| Compound | Case | Theory | Remark | Spin-up minus spin-down electron count in the atom's Voronoi cell [electrons] |
|---|---|---|---|---|
| elemental silicon-I | Va_Si-Ge_Si pair, charge +1, spin 1/2, about Cs symmetry, nucleus: Si with 3 Si at 2.34 Å, with the most spin | r²SCAN on HSE06 geometries | sensitive to the k-mesh | 0.524 |